Calculated properties

an O vacancy with added NH near the interface of amorphous SiO2 on amorphous InGaZnO4, 1.3 Å into the amorphous InGaZnO4 from interface 1 by hybrid DFT (HSE06) (remark: one site in one model; the passivant doesn't stay bonded at the defect) => total spin magnetization in charge state +4 2 μ_B, maximum Hirshfeld spin moment on a single atom (N), charge state +4 1.11 μ_B
β-MoSi2 [P6222], H on Si's site by DD-RSH-CAM + a hydrogenic model with r²SCAN's band mass (remark: an unsure finite-size correction; a less sure level; this method missed its lab check) => (−/2−) defect level above the top of the valence band 0.00 eV, (−/2−) defect level below the bottom of the conduction band 0.36 eV, (2−/3−) defect level above the top of the valence band 0.02 eV, (2−/3−) defect level below the bottom of the conduction band 0.34 eV
gas-phase dissociative ionization e⁻ + IrCp(CNMe) → Ir(CNMe)⁺ + Cp + 2 e⁻, CNMe: methyl isocyanide by r²SCAN-D4//ωB97X-D3(BJ) (remark: not checked against measurements; a ground state's spin is unsure) => thermochemical threshold at 0 K 10.64 eV
a-SiO2, surface OH number density = 4.1 per nm², etch step (*O)2SiF2 + HF(g) → (*O)SiF3 + *OH (HF breaking the Si-O back bond; once the site has reacted with 1 HF), one Si at the site coordinated before the step to F at 1.57 and 1.57 Å and O at 1.61 and 1.61 Å, 1.45 nm² simulation cell by ωB97M-V//r²SCAN+rVV10 (remark: r2SCAN+rVV10 missed its lab check on barriers; one patch of a glass that a learned potential made; one site of one small amorphous model; the surface is metastable, as it has a lower form) => ΔE‡ relative to the adsorbed state 1.51 eV, ΔE_TS (relative to the separated reactants) 0.85 eV, reverse activation energy 1.38 eV
Ru2Si [#62], native silicon interstitial by r²SCAN + transition-state theory with r²SCAN vibrations (remark: this method missed its lab check on diffusion in compounds; a lower path may exist) => lg D of the migrating defect in the [001] direction (c axis), D in cm² s⁻¹, 300 °C -10.1
amorphous oxide with a metal composition of In:Ga:Zn = 2:1:2, O atom (bonded to 1 In and 3 Zn at 1.95 to 2.17 Å), defect-free quenched configuration #3 by LAK on r²SCAN geometries (remark: such values missed their lab check; a learned potential made the glass) => ¹⁷O quadrupole coupling C_Q (eQV_zz/h) 1.06 MHz
bare copper(111), inhibitor layer of chlorotrimethylsilane (bound by SiMe3Cl → SiC3H9* + Cl*), 1.48 nm² supercell, coverage of 0.7 molecules/nm² by r²SCAN+rVV10 (remark: this layer may not form) => mean d_Si-Cu at the adsorbate-surface interface 2.59 Å, mean charge of a molecule's largest adsorbed fragment from Bader analysis 0.06 e, μ_cell(inhibited) − μ_cell(uninhibited), positive for the positive end outward 0.28 e Å
CsCl-type NiAl, aluminum-site hafnium by RPBE (remark: not checked against measurements) => principal value of the isotropic elastic dipole tensor, P (positive = expansive) 9.0 eV